crystal, space group, case, theory, remark, result
Rh₄NiCu₅, No. 156, (0001) in-plane biaxial strain of -0.5%, DFT (PBEsol), -, spin polarization near the Fermi level -13.49 %; largest on-site spin moment 0.642 Bohr magnetons; E_strained − E_unstrained 0.786 meV/atom; half-trace of the in-plane stress tensor (compression negative) -2.232 GPa
W₂VSe₄Te₂, No. 156, (0001) in-plane biaxial strain of -1%, r²SCAN+D3(BJ), doubtful, spin polarization near the Fermi level -93.48 %